First-principles data

Task: estimate the HSE06-D3(BJ) on r2SCAN+rVV10 geometries result for a 180°-rotated stack of monolayer CdCl2 on monolayer ZrSe2 with its registry midway between AbC AcB and AbC BaC (site letters run upward, cations lowercase and anions uppercase, layers constrained to equal in-plane lattice constants) (remark: not checked against measurements; sensitive to the layer spacing, which this method didn't relax).
Answer: ΔE vs. AbC AcB stacking 23.08 meV per unit cell

Q: What does r2SCAN+rVV10 give for an antiparallel bilayer of MgCl2 on PtS2 with its upper layer shifted 7/12 of the cell's long diagonal from AbC CbA stacking (strain-matched to a common lattice, stacking letters run upward with anion sites capitalized, AbC AcB falls at 1/3) (remark: not checked against measurements)?
A: The ΔE vs. AbC AcB stacking is 6.37 meV per unit cell, the perpendicular distance between facing atomic planes of neighbouring layers is 3.191 Å and the dipole potential step (upper vacuum relative to lower vacuum) is 134.1 mV.

Q: What does r2SCAN+rVV10 give for a bilayer of HfSSe (Se-Hf-S from the bottom) on ZrS2 in AbC BaC stacking (site letters run upward, cations lowercase and anions uppercase, layers constrained to equal in-plane lattice constants) (remark: not checked against measurements)?
A: The ΔE vs. AbC AcB stacking is 4.08 meV per unit cell, the perpendicular distance between facing atomic planes of neighbouring layers is 3.142 Å, the dipole potential step (upper vacuum relative to lower vacuum) is 15.5 mV, the interlayer shear mode of rigid layers is 14.2 cm-1, the layer-breathing phonon frequency with the layers treated as rigid is 33.3 cm-1 and the interlayer electron transfer (bottom to top) is 0.41 ×10¹² cm⁻².

Task: estimate the DFT-LDA result for a MgCl2 layer stacked antiparallel on PtSe2 in the AbC CbA configuration (site letters run upward, cations lowercase and anions uppercase, layers constrained to equal in-plane lattice constants) (remark: not checked against measurements).
Answer: ΔE vs. AbC AcB stacking 43.17 meV per unit cell, perpendicular distance between facing atomic planes of neighbouring layers 3.692 Å and dipole potential step (upper vacuum relative to lower vacuum) 99.3 mV

Q: What does optB86b-vdW give for a bilayer of SnSSe (S-Sn-Se from the bottom) on SnSe2 in AbC BaC stacking (sites lettered from the bottom, anions in capitals, strained to a common lattice) (remark: not checked against measurements; sensitive to the choice of valence shells)?
A: The ΔE vs. AbC AcB stacking is -5.67 meV per unit cell and the perpendicular distance between facing atomic planes of neighbouring layers is 2.864 Å.

Task: estimate the rev-vdW-DF2 result for a bilayer of PtSSe (S-Pt-Se from the bottom) on HfS2 in AbC BaC stacking (sites lettered from the bottom, anions in capitals, strained to a common lattice) (remark: not checked against measurements; sensitive to the choice of valence shells).
Answer: ΔE vs. AbC AcB stacking 7.89 meV per unit cell and perpendicular distance between facing atomic planes of neighbouring layers 2.936 Å

Task: estimate the r2SCAN+rVV10 result for a bilayer of PtSSe (S-Pt-Se from the bottom) in AbC CbA stacking (stacking order: bottom → top, anions: uppercase) (remark: not checked against measurements).
Answer: ΔE vs. AbC AcB stacking 100.03 meV per unit cell, perpendicular distance between facing atomic planes of neighbouring layers 3.785 Å and dipole potential step (upper vacuum relative to lower vacuum) 1371.7 mV